Calculated properties

Formula; System; Theory; Outward z-displacement of SiO at time 64.47 fs [Å]; Outward z-displacement of SiO at time 81.25 fs [Å]; Outward z-displacement of SiO at time 103.75 fs [Å]; Outward z-displacement of SiO at time 129.25 fs [Å]; Outward z-displacement of SiO at time 159.11 fs [Å]; Outward z-displacement of SiO at time 191.71 fs [Å]
Si0.5Ge0.5(100)-(2×1) with one H per dimer atom plus 13.1 additional O per nm²; recoil ejection of SiO from the surface, outward normal recoil on the SiO moiety as a whole, bridging ligands shared with neighbours included, surface coordination 3 Si-O/1 O-Si, Si 4.83 Å down from the highest atom, 1.22 nm² surface cell, 0 K, 22.4 eV, one trajectory; r2SCAN molecular dynamics; 3.54; 4.03; 4.52; 5.03; 5.51; 6.01